DFT results

[r2SCAN on r2SCAN+rVV10 geometries] pristine TiN (100) facet, C atom (in CH3Cl2Si; bonded to 3 H and Si) of reacted SiMeCl3 (split into CH3Cl2Si (on Ti) and Cl (on Ti)), coverage 0.86 per nm² (remark: other products may be lower): ground-state QTAIM charge of C = -0.74 e
[r2SCAN on r2SCAN+rVV10 geometries] clean (001) face of TiSi2 in the C54 structure, C atom (bonded to 3 H and F) of intact adsorbed CH3F, coverage 0.64 per nm² (remark: the thin slab distorts; the surface is metastable, as it has a lower form): ground-state QTAIM charge of C = 0.41 e, final-state Bader charge of C, including the core-hole charge = -0.69 e, adsorbate's uptake of Bader electrons in response to core ionisation (overstates the charge transfer) = 0.71
[r2SCAN on r2SCAN+rVV10 geometries] bare Ru(0001), C atom (bonded to 3 H and Pt; one of 3 alike) of intact adsorbed Pt(MeCp)Me3, coverage 0.99 per nm² (remark: partly dissociated, with a bond stretched by over 18%; at best metastable, as a reacted form is lower): ground-state QTAIM charge of C = -0.23 e, final-state Bader charge of C, including the core-hole charge = -1.11 e, adsorbate's uptake of Bader electrons in response to core ionisation (overstates the charge transfer) = 0.67, CLS_max − CLS_min for C 1s over like atoms (initial state) = 0.39 eV
[r2SCAN on r2SCAN+rVV10 geometries] hydroxylated anatase TiO2 (001) facet with 4.7 singly coordinated OH groups per nm², C atom (in C12H21O2Ti; bonded to 3 C and Ti; one of 5 alike) of the adsorbed product of the step O-H* + Ti(C5Me5)(OMe)3 → O-Ti(C5Me5)(OMe)2* + MeOH, coverage 0.78 per nm² (remark: the real surface's full reconstruction is left out; the product may have lower forms): ground-state QTAIM charge of C = -0.12 e, final-state Bader charge of C, including the core-hole charge = -1.26 e, adsorbate's uptake of Bader electrons in response to core ionisation (overstates the charge transfer) = 0.13, CLS_max − CLS_min for C 1s over like atoms (initial state) = 0.25 eV
[r2SCAN on r2SCAN+rVV10 geometries] pristine Cu2O (111) facet, C atom (bonded to H, N and C; one of 2 alike) of intact adsorbed pyridine, coverage 0.81 per nm² (remark: another termination may be more stable; the surface is metastable, as it has a lower form; includes a rearrangement of the slab; less sure, as electrons probably drifted into a level that the hole pulls down): final-state Bader charge of C, including the core-hole charge = -0.72 e, adsorbate's uptake of Bader electrons in response to core ionisation (overstates the charge transfer) = 0.31
[r2SCAN on r2SCAN+rVV10 geometries] amorphous HfO2 with a surface fluorine density of 6.7 nm⁻², C atom (bonded to H and 3 F) of intact adsorbed CHF3, coverage 0.84 per nm² (remark: one small patch, and a learned potential made the glass; the surface is metastable, as it has a lower form; less sure, as electrons probably drifted into a level that the hole pulls down): final-state Bader charge of C, including the core-hole charge = 0.88 e, adsorbate's uptake of Bader electrons in response to core ionisation (overstates the charge transfer) = 0.12
[r2SCAN on r2SCAN+rVV10 geometries] α-cristobalite SiO2(101) with 4.9 F per nm², C atom (in CF2; bonded to 2 F, and to F and Si of the surface) of reacted CF2 (turned into CF3 (with F from the slab, on Si)), coverage 0.61 per nm² (remark: other products may be lower): ground-state QTAIM charge of C = 1.25 e, final-state Bader charge of C, including the core-hole charge = 0.69 e, adsorbate's uptake of Bader electrons in response to core ionisation (overstates the charge transfer) = 0.64
[r2SCAN on r2SCAN+rVV10 geometries] adsorbate-free Al(111), C atom (in C8H13Pt; bonded to 3 H and Pt; one of 2 alike) of the adsorbed product of the step Pt(MeCp)Me3 → Pt(MeCp)Me2* + Me*, coverage 0.91 per nm² (remark: the product may have lower forms): ground-state QTAIM charge of C = -0.08 e, final-state Bader charge of C, including the core-hole charge = -1.08 e, adsorbate's uptake of Bader electrons in response to core ionisation (overstates the charge transfer) = 0.45
[r2SCAN on r2SCAN+rVV10 geometries] hydroxylated cubic bixbyite Y2O3(111) (3.1 bridging OH/nm²), C atom (in C2H5O; bonded to 3 H and C) of reacted EtOH (split into C2H5O (on Y) and H (on O)), coverage 0.52 per nm² (remark: other products may be lower): ground-state QTAIM charge of C = -0.03 e, final-state Bader charge of C, including the core-hole charge = -1.09 e, adsorbate's uptake of Bader electrons in response to core ionisation (overstates the charge transfer) = 0.14
[DFT-r2SCAN] 4H-silicon carbide in P6_3mc, Be_Si defect, 4H polytype, charge -2, on the Si site with 4 C at 1.89 to 1.90 Å: average partial charge from Bader analysis of 4 carbon atoms 1.9 Å away from the defect center = -2.75 e, average partial charge from Bader analysis of 11 silicon atoms 3.0 Å away from the defect center = 2.73 e
[r2SCAN on r2SCAN+rVV10 geometries] adsorbate-free Ir(111), C atom (in C8H20N2Si; bonded to 3 H and C; one of 6 alike) of reacted SiH2(NHtBu)2 (split into C8H20N2Si (on Ir) and 2 × H (on Ir)), coverage 0.63 per nm² (remark: other products may be lower): ground-state QTAIM charge of C = -0.03 e, CLS_max − CLS_min for C 1s over like atoms (initial state) = 0.48 eV
[r2SCAN on r2SCAN+rVV10 geometries] β-Si3N4(0001) (6.0 NH2/nm², 6.0 NH/nm²), C atom (in a molecule with no bond to the surface; bonded to 2 H, O and C; one of 3 alike) of intact adsorbed (3-aminopropyl)triethoxysilane, coverage 0.67 per nm²: ground-state QTAIM charge of C = 0.53 e, final-state Bader charge of C, including the core-hole charge = -0.56 e, adsorbate's uptake of Bader electrons in response to core ionisation (overstates the charge transfer) = 0.06, CLS_max − CLS_min for C 1s over like atoms (initial state) = 0.16 eV
[r2SCAN on r2SCAN+rVV10 geometries] hydroxylated α-Al2O3(0001) termination with 15.3 μ-OH/nm², C atom (in C4H10AlO4; bonded to 3 H and Al) of the adsorbed product of the step O-AlMe(OiPr)* + O3 → O-AlMe(OCMe2-OOOH)* (earlier: AlMe2(OiPr) monomer binds at O-H and loses Me as CH4), coverage 0.73 per nm² (remark: the product may have lower forms): ground-state QTAIM charge of C = -0.68 e, final-state Bader charge of C, including the core-hole charge = -1.32 e, adsorbate's uptake of Bader electrons in response to core ionisation (overstates the charge transfer) = 0.10
[r2SCAN on r2SCAN+rVV10 geometries] adsorbate-free Mo(110), C atom (bonded to H, 2 C and Ru; one of 5 alike) of intact adsorbed RuCp2, coverage 0.89 per nm² (remark: partly dissociated, with a bond stretched by over 18%): ground-state QTAIM charge of C = -0.14 e, final-state Bader charge of C, including the core-hole charge = -1.25 e, adsorbate's uptake of Bader electrons in response to core ionisation (overstates the charge transfer) = 0.78, CLS_max − CLS_min for C 1s over like atoms (initial state) = 0.29 eV
[DFT-r2SCAN] TaB2 in P6/mmm, C migration by the interstitial mechanism, at the highest saddle for diffusion within the (001) plane, C next to 2 B (remark: the real crystal is probably full of vacancies, unlike this ideal one): Bader charge on C = -2.14 e, C Bader volume = 9.7 Å^3
[r2SCAN on r2SCAN+rVV10 geometries] hydroxylated wurtzite ZnO(0001), with 5.6 bridging OH per nm², C atom (in C3H7O; bonded to H, O and 2 C) of reacted iPrOH (split into C3H7O (on Zn) and H (on O)), coverage 0.92 per nm² (remark: the slab has an unscreened polarization field; other products may be lower): ground-state QTAIM charge of C = 0.61 e, final-state Bader charge of C, including the core-hole charge = -0.52 e, adsorbate's uptake of Bader electrons in response to core ionisation (overstates the charge transfer) = 0.17
[r2SCAN on r2SCAN+rVV10 geometries] adsorbate-free Rh(111), C atom (in C4H10NSi; bonded to 3 H and C; one of 2 alike) of reacted SiH3(NEt2) (split into C4H10NSi (on Rh) and 3 × H (on Rh)), coverage 1.01 per nm² (remark: other products may be lower; the hole is probably overscreened in this small cell; a charge-transfer final state, so the main line may lie higher): final-state Bader charge of C, including the core-hole charge = -1.10 e, adsorbate's uptake of Bader electrons in response to core ionisation (overstates the charge transfer) = 0.46
[r2SCAN on r2SCAN+rVV10 geometries] bare Si(100), with buckled dimers (p(2×2)), C atom (bonded to 2 C and O) of intact adsorbed phenol, coverage 0.85 per nm²: ground-state QTAIM charge of C = 0.54 e
[DFT-r2SCAN] one carbon atom introduced into the amorphous Ta50N32O18 structure, in one cell, at the highest saddle of the easiest endless path, with nearby atoms N 1.46, Ta 2.15, Ta 2.17, Ta 2.26, Ta 2.27, Ta 2.60 Å away (remark: a learned potential made the glass): Bader charge on C = -0.94 e, approximate V̄_C per atom = 8.7 Å^3, maximum host-atom displacement d_max (found for nitrogen) = 1.57 Å
[r2SCAN on r2SCAN+rVV10 geometries] pristine AlN (10-10) facet, C atom (in C2H5; bonded to 3 H and C) of the adsorbed product of the step ZnEt2 → ZnEt* + Et*, coverage 1.08 per nm² (remark: the product may have lower forms): ground-state QTAIM charge of C = -0.08 e, final-state Bader charge of C, including the core-hole charge = -1.11 e, adsorbate's uptake of Bader electrons in response to core ionisation (overstates the charge transfer) = 0.17
[r2SCAN on r2SCAN+rVV10 geometries] adsorbate-free Cu(100), C atom (in C2H5Zn; bonded to 2 H, C and Zn) of the adsorbed product of the step ZnEt2 → ZnEt* + Et*, coverage 0.99 per nm² (remark: the product may have lower forms): ground-state QTAIM charge of C = -0.29 e, final-state Bader charge of C, including the core-hole charge = -1.13 e, adsorbate's uptake of Bader electrons in response to core ionisation (overstates the charge transfer) = 0.69
[r2SCAN on r2SCAN+rVV10 geometries] hydroxylated cubic bixbyite In2O3(111) (3.4 bridging OH/nm²), C atom (in C2H6InO3; bonded to 2 H, O and In) of the adsorbed product of the step O-InMe2* + O3 → O-InMe(CH2-OOOH)* (earlier: InMe3 binds at O-H and loses Me as CH4), coverage 0.56 per nm² (remark: the product may have lower forms): ground-state QTAIM charge of C = 0.11 e, final-state Bader charge of C, including the core-hole charge = -0.66 e, adsorbate's uptake of Bader electrons in response to core ionisation (overstates the charge transfer) = 0.19
[r2SCAN on r2SCAN+rVV10 geometries] adsorbate-free Ta(110), C atom (in C10H8Mg; bonded to H and 2 C, and to Ta of the surface; one of 2 alike) of reacted MgCp2 (split into C10H8Mg (on Ta) and 2 × H (on Ta)), coverage 0.81 per nm² (remark: other products may be lower): ground-state QTAIM charge of C = -0.29 e, final-state Bader charge of C, including the core-hole charge = -1.25 e, adsorbate's uptake of Bader electrons in response to core ionisation (overstates the charge transfer) = 0.75, CLS_max − CLS_min for C 1s over like atoms (initial state) = 0.08 eV
[r2SCAN on r2SCAN+rVV10 geometries] bare Pt(111), C atom (in CO; bonded to O, and to 3 Pt of the surface; one of 2 alike) of the adsorbed product of the step W(CO)5* → W(CO)4* + CO* (earlier: W(CO)6 dissociates at its bond to CO), coverage 0.94 per nm² (remark: the program warned about the relaxation's electronic state; the product may have lower forms): ground-state QTAIM charge of C = 0.88 e, final-state Bader charge of C, including the core-hole charge = 0.14 e, adsorbate's uptake of Bader electrons in response to core ionisation (overstates the charge transfer) = 1.19, CLS_max − CLS_min for C 1s over like atoms (initial state) = 0.07 eV